First-principles data

Crystal & Symmetry & System & Theory & Result & experiment \\
\hline
Gd$_3$O$_4$Br & Cmcm, No. 63 & - & PBE+U & volume 19 Å³/atom & - \\
LiMgIn$_2$ & F$\bar{4}$3m, No. 216 & - & PBEsol+SOC & D(E) averaged from about 0.2 eV below to about 0.2 eV above E$_F$ 0.489 states/eV per atom; avg. Fermi velocity v$_F$ 9.213 10⁵ m/s & - \\
PdNiSi$_2$ & P2$_1$/m, No. 11 & - & r2SCAN & D(E) averaged from about 0.2 eV below to about 0.2 eV above E$_F$ 0.306 states/eV per atom & - \\
Sr2CuSbO6 & Fm-3m & - & LDA & D(E) averaged from about 0.2 eV below to about 0.2 eV above E$_F$ 0.333 states/eV per atom; largest local magnetic moment (spin contribution) 0.000 Bohr magnetons & - \\
PbGe$_2$C & P3m1, No. 156 & (0001) plane strained biaxially by -2% & optB88-vdW & D(E) averaged from about 0.2 eV below to about 0.2 eV above E$_F$ 0.440 states/eV per atom; avg. Fermi velocity v$_F$ 5.680 10⁵ m/s & - \\
GeSSe & I2$_1$2$_1$2$_1$, No. 24 & - & HSE06@PBE & calculated minimum direct band gap 2.850 eV & - \\
Co3NiSi8 & R-3m & -3% uniaxial strain along [1-100] & PBE & volume 13 Å³/atom & - \\
zinc-blende silicon carbide & - & (111) plane strained biaxially by -3% & GFN1-xTB (tight binding) & average electron effective mass 0.42 m0 & unstrained SiC (zincblende, F-43m): electron mass = 0.31 m_e \\